Calculated properties

Crystal; Symmetry; Functional; net spin moment [Bohr magnetons per atom]
orthorhombic NaNb2O4; Pnnm; r²SCAN; 0.00